Calculated properties

DFT (LDA) gives ZrW2Se8 (P-3m1) an E_form of -0.16 eV atom⁻¹.

revTPSS gives monoclinic K₂LaYO₄ (P2/m) an onset energy of strong light absorption (abs. coeff. 10/μm) of 4.429 eV, a reflectance at 589 nm of 11.08 %, a refractive index n (λ = 589 nm) of 1.998, a k (589 nm) of 0.000, a refractive index n (λ = 193 nm) of 2.273 and a k (193 nm) of 0.961.